Simulation summary

Formula  Case  Theory  ZPE contribution to the surface reaction barrier E_a, referenced to the adsorbed reactant [eV]  Difference in zero-point energy between the transition state and the separated reactants [eV]  ZPE correction to the adsorption energy of the unreacted adsorbed state [eV]  ΔE_ZPE of the overall reaction, from separated reactants to separated products [eV]
fluorine-covered silicon (111) surface  reaction H2(g) + F* → H* + HF(g) (exchange with a surface group; the two bonds swap partners) at a surface Si atom, surface cell area 1.15 nm²  r2SCAN+rVV10  0.04  0.08  0.04  0.12